{"compound": "gaseous ReF", "system": "name: rhenium monofluoride", "method": "ωB97M-V//ωB97X-D3(BJ)", "contribution of rhenium 6s atomic orbitals to the molecular orbital holding the excess electron in the relaxed anion [%]": 83, "contribution of rhenium 5d atomic orbitals to the molecular orbital holding the excess electron in the relaxed anion [%]": 12, "fraction of the relaxed anion's excess-electron orbital outside the occupied free-atom shells [%]": 5, "r.m.s. radius of the attached electron's orbital in the geometry-optimised anion [angstrom]": 2.1}
{"compound": "gaseous ReO2", "system": "name: rhenium dioxide", "method": "ωB97M-V//ωB97X-D3(BJ)", "contribution of rhenium 6s atomic orbitals to the molecular orbital holding the excess electron in the relaxed anion [%]": 58, "contribution of rhenium 5d atomic orbitals to the molecular orbital holding the excess electron in the relaxed anion [%]": 36, "r.m.s. radius of the attached electron's orbital in the geometry-optimised anion [angstrom]": 1.7}